Computed values

hydrogenated amorphous carbon (a-C:H) with 36% H (modelled as C96H54), reaction C=C + HBr → C(Br)-CH of one molecule with one C=C bond, at one 1.34 Å bond picked as typical, with the attacked C bonded to 1 H and 2 C, and the double bond's other C to 3 C at angles of 114° and 123° to the bond, in the product / r2SCAN+rVV10 (remark: the glass is a bond-switching model) / distance from the attacked C to the double bond's other C: 1.54 Å / distance between the attacked C and the Br of the molecule: 1.99 Å / separation between the incoming molecule's Br and the transferred H: 2.21 Å / distance from the double bond's other C to the transferred H: 1.08 Å